{"compound": "hexagonal WO3", "space_group": "P6/mmm", "system": "(11-20) surface, 8.7 Å film", "method": "PBE", "electron affinity (EA) [eV]": 6.2, "experimental value": "WO3 (P21/c): electron affinity 6.4 eV"}
{"compound": "15R-ZnS", "space_group": "R3m", "system": "(11-20) surface, 7.6 Å film", "method": "LDA", "electron affinity (EA) [eV]": 3.6, "experimental value": "ZnS (zincblende, F-43m): electron affinity 3.9 eV"}
{"compound": "cesium indium telluride (CsInTe3)", "space_group": "P2_1/c, #14", "system": "(010) surface plane, 13.3 Å film", "method": "LDA", "electron affinity (EA) [eV]": 3.3}
{"compound": "indium gallium selenide (InGaSe2)", "space_group": "P3m1, #156", "system": "free-standing 2D crystal, 1 layer", "method": "LDA", "remark": "doubtful", "electron affinity (EA) [eV]": 4.5}